First-principles data

With DFT-HSE06, we obtain for substitutional Hg (Hg_{Ge}) in diamond-cubic germanium in #227 (at the measured lattice, charge -1, spin 1/2, about Cs symmetry, nucleus: Hg with 4 Ge at 2.50 to 2.59 Å, part of the defect, 2.59 Å from the atom with the most spin) (remark: probably depends on the cell's size; sensitive to the k-mesh) a N↑ − N↓ in the atom's Voronoi cell of 0.103 electrons, a Ns↑ − Ns↓ in the atom's PAW sphere of -0.003 electrons, a p contribution to the site's PAW-sphere spin magnetisation of 0.053 electrons and a d contribution to the site's PAW-sphere spin magnetisation of 0.016 electrons.
Calculations on Be in bcc Mo at the Σ = 3 symmetric tilt boundary, GB plane (112), rotation axis [11̄0] (solute coverage of one atom per 0.73 nm²) with RPBE (remark: the same calculation in r2SCAN missed its lab check) yield a solute segregation energy to the lowest-energy site from a substitutional site in bulk Mo (negative if bound) of -0.14 eV.
Calculations on an ordered monolayer of the sulfonic acid C6H6O3S (R-SO3H → RSO3* + ½ H2, R = phenyl) on bare Ta(110) surface (5.21 molecules/nm², 2 per cell) with BEEF-vdW on rev-vdW-DF2 geometries (remark: not checked against measurements; a packing with broken molecules is lower, so the layer may not last) yield a ΔE_rxn per molecule (vs uncoated surface + gas, negative if favourable) of -1.77 eV.
With RPBE on r2SCAN geometries, we obtain for K diffusion by exchange with a vacancy in tungsten in #229 (substitutional on the W site, paired with V_W) (remark: not checked against measurements) a migration barrier in all three dimensions of 2.25 eV, a highest saddle-point energy for solute jumps, relative to the most stable solute–vacancy pair of 0.02 eV and a solute–vacancy binding energy (positive = attractive) of 1.24 eV.
With rev-vdW-DF2//r2SCAN+rVV10, we obtain for NH₂ on GaAs(100)-(2×2) terminated by As-S dimers (adsorbed without dissociation, 0.78/nm²) (remark: not checked against measurements; a bond of the surface opens) an E_slab+ads − E_slab − E_ads,free of -1.85 eV.
Calculations on Re on Ti's site in rutile TiO2 in P42/mnm (net spin 2 μB at charge +1 and 3 μB at charge 0, in a metastable form at charge +1) with DFT-HSE06 (remark: the carrier changes its orbital on the way; depends on the cell's size; the host also self-traps holes; such barriers missed their lab check, and real ones can be far lower) yield a Marcus hole-capture barrier, q = 0 of 0.68 eV.
Calculations on the aqueous oxidation of the Si-H bond of Si(SiH3)(CH3)(OH)-H (a cluster model of silicon with carbon) by peracetic acid (3 further explicit waters, etchant at 1 mol/L, multistep oxidation) with ωB97M-V/SMD//B3LYP-D4 (remark: this method missed its lab check; in ωB97M-V/SMD it lies below a neighboring minimum, so is no barrier from that side) yield a Gibbs free energy of TS2 (2 H transfers) relative to the separated reactants at 25 °C of 80.4 kJ/mol.
Calculations on Mo-site-doped 2H-MoS₂ (P63/mmc) with an atomic ratio Fe/(Mo + Fe) of 4.17% (7.7×10²⁰ cm⁻³) (bulk layered crystal, periodic neutral dopants, undoped r2SCAN+rVV10 lattice, site symmetry mm2, no SOC) with r2SCAN on r2SCAN+rVV10 geometries (remark: not checked against measurements; another form is close in energy, and other methods may prefer it) yield a mean position of the minority-spin Fe d resonance in the conduction band with respect to the valence band top of 1.04 eV, a minority-spin Fe d conduction-band level bottom above the VBM of 0.49 eV, a maximum energy of the minority-spin Fe d level within the conduction band above the VBM of 1.56 eV, a degree of filling of the minority-spin iron d impurity level lying in the conduction band of 0.0 % and a share on Fe of the minority-spin Fe d level in the conduction band of 46 %.
With DFT-r2SCAN, we obtain for beryllium in #194 (under uniaxial tension along [21̄1̄0], all other stress components relaxed) a volume change at 1% tensile strain of 0.9 %, a volume change at 2.5% tensile strain of 2.1 %, a volume change at 5% tensile strain of 4.1 %, a volume change at 7.5% tensile strain of 5.8 %, a volume change at 10% tensile strain of 7.1 % and a volume change at 12.5% tensile strain of 7.8 %.
With r2SCAN+rVV10, we obtain for a CuInP₂S₆-type CuGaP₂Se₆ monolayer (uniform polarization reversal at fixed lattice, starting with the dipole pointing up, s is the path length over all atoms) (remark: not checked against measurements) an electrostatic potential difference at s = 0.26 Å (top vacuum minus bottom vacuum) of 0.33 V, an electrostatic potential difference at s = 0.52 Å (top vacuum minus bottom vacuum) of 0.28 V, an electrostatic potential difference at s = 0.77 Å (top vacuum minus bottom vacuum) of 0.20 V, an electrostatic potential difference at s = 1.02 Å (top vacuum minus bottom vacuum) of 0.10 V and an electrostatic potential difference at s = 1.29 Å (top vacuum minus bottom vacuum) of 0.00 V.
With r2SCAN+rVV10, we obtain for a Cl atom (bonded to Si; Cl-Si 2.13 Å) of intact adsorbed SiCl4 on Si(100)-2×1 surface saturated with H–Si–Si–NH₂ dimers, all oriented the same way within a row (adsorbate coverage of 0.85 per nm²) a Δz above the uppermost heavy atom of the adsorbate-free surface of 2.9 Å.
Calculations on H_i in a-In-Sn-O (In:Sn = 5:1) with HISS (remark: a learned potential made the glass; not checked against measurements; in r2SCAN it would probably ionise first at most sites; a larger cell would probably lower r2SCAN's barrier at some sites) yield a σ(Ea,min) over sites for a single metal-to-metal H hop, q = -1 of 0.51 eV.
Calculations on a silicon–oxygen divacancy (V_{Si}–V_{O}) in zircon (ZrSiO₄) (charge -1, spin 1/2, about C1 symmetry, nucleus: Zr with 8 O at 1.92 to 2.38 Å, 4.51 Å from the atom with the most spin) with DD-PBE0 on HSE06 geometries (remark: this charge is never the stable one; the isotropic part lacks core polarization) yield a ⁹¹Zr anisotropic hyperfine coupling constant b (A∥ = a + 2b) of -0.66 MHz.
Calculations on the etch step CH2F2(g) → CH2F (on 1 As) + F (on 1 Ga) (CH2F2 breaking its C-F bond) on bare In0.5Ga0.5As(110) (1.46 nm² cell) with r2SCAN+rVV10 (remark: the alloy is an ordered stand-in) yield a scissile F–C bond length in the transition structure of 1.89 Å and a TS imaginary frequency (lower bound) of 434 1/cm.
With r2SCAN+rVV10, we obtain for the reaction Si-O + HBr → Si-Br + H-O of one molecule with one Si-O bond in a-HfSiO₄ (single typical site: bond length 1.6 Å, Si under attack with 4 O neighbors, departing O with 2 Si neighbors and a bond angle of 131°) (remark: a learned potential made the glass) a calculated Γ-point band gap of the cell before the molecule is introduced of 4.76 eV.
With r2SCAN+rVV10, we obtain for a 3-atom Sn cluster on bare RuO2(110) (unreacted with the surface) (remark: this method missed its lab check; the slab's magnetism may be an artefact) an energy of the heaped or upright form relative to the flat-lying form of 2.23 eV.
Calculations on a C atom (in C4F5; bonded to F and 2 C; one of 2 alike) of reacted octafluorocyclobutane (split into C4F5 (on N and Si) and 3 × F (on Si)) on bare β-Si3N4(0001) (coverage 0.67 per nm²) with r2SCAN ΔSCF on r2SCAN+rVV10 geometries (remark: not checked against measurements; the surface is metastable, as it has a lower form; other products may be lower; less sure, as electrons probably drifted into a level that the hole pulls down) yield a core-level C 1s binding-energy shift (relative to C bonded to 2 F and 2 C in gaseous C4F8) of -3.28 eV and a final-state (screening) part of the C 1s shift (relative to C bonded to 2 F and 2 C in gaseous C4F8) of -1.69 eV.
With DFT-r2SCAN, we obtain for the Σ99 (771)[1-10] symmetric tilt grain boundary in rock-salt MgO (remark: not checked against measurements; a lower structure may exist; the work of separation may be too high; may not be converged; may depend on the cell's size) a work of separation, W_sep of 2.26 J/m^2.
Calculations on a F–F defect pair (F_{O}–F_{O}) in bixbyite scandia (charge 0, atom: F with 4 Sc at 2.06 to 2.66 Å, 1 F at 2.35 Å and 2 O at 2.59 to 2.66 Å, part of the defect) with r2SCAN ΔSCF (remark: such values missed their lab check, which had only other elements) yield a F 1s core-level shift with respect to F_O in the +1 charge state of -0.76 eV, an initial-state F 1s binding-energy shift with respect to the F_O defect with charge +1 of -0.77 eV and a final-state relaxation contribution to the F 1s BE shift (reference: F on the O sublattice at charge +1) of 0.01 eV.
With LAK on r2SCAN geometries, we obtain for an O atom (bonded to 1 In, 1 Ga and 1 Zn; to 2 In, 1 Ga and 1 Zn without the defect; 3.31 Å from the defect) at an O vacancy (charge 0; the missing O was bonded to 2 In, 1 Ga and 1 Zn; nearest metals Ga at 2.2 Å, Zn at 2.2 Å, In at 2.3 Å, In at 2.6 Å and In at 3.0 Å) in non-crystalline In–Ga–Zn oxide with [In]:[Ga]:[Zn] = 2:1:1 (remark: such values missed their lab check; a learned potential made the glass; includes a lasting rearrangement of the glass) a ¹⁷O C_Q of 5.12 MHz.
With HISS, we obtain for a regular O atom near the interface of GeO₂ on Ge(001) (0.8 Å into the Ge from interface 2, total charge +1, reaction: H in a bond of the channel → H on the interface's O) (remark: one path at one site in one model; the bonds that change differ from those named; not checked against measurements) an Ea (forward) of 1.34 eV, an activation energy of the reverse reaction of 2.44 eV and a ΔE_rxn of -1.10 eV.
With ωB97M-V/C-PCM//B3LYP-D4 with no outer waters, we obtain for the aqueous-phase conversion of [Ce(H₂O)₈]³⁺ to [Ce(C₅H₇NO₄)(H₂O)₅]⁺ by uptake of C₅H₇NO₄²⁻ and loss of 3 H₂O (ligand, in any protonation state: L-glutamate) (remark: the same calculation in ωB97M-V/SMD missed its lab check) a lg K for complex formation at 25 °C of 31.8.
Calculations on gas-phase abstraction from SiCl(CH₃)₃ by atomic chlorine to form SiCl(CH₂)(CH₃)₂ and HCl with ωB97X-D3(BJ) yield a ΔS‡(298 K, 1 bar) relative to separated reactants on the doublet surface of -109.8 J/(mol K) and a zero-point vibrational energy contribution to the enthalpy of activation from separated reactants along the doublet path of -18.2 kJ/mol.
With rev-vdW-DF2, we obtain for the reaction Cu(P(CH3)3)(acac)(g) + 2.806 Al(CH3)3(g) → CuAl2(s) + 0.8056 Al(acac)(CH3)2(g) + P(CH3)3(g) + 0.4861 CH2CCHCCH(g) + 7/18 CO(g) + 119/24 CH4(g) (acac: acetylacetonate) (remark: this method missed its lab check, putting depositions too far uphill) a ΔE_rxn (electronic) of -2.41 eV, a free energy of reaction, ΔGr, at 200 °C and a partial pressure of 1 bar for each gas of -4.12 eV, a free energy of reaction, ΔGr, at 300 °C and a partial pressure of 1 bar for each gas of -4.46 eV and a free energy of reaction, ΔGr, at 400 °C and a partial pressure of 1 bar for each gas of -4.79 eV.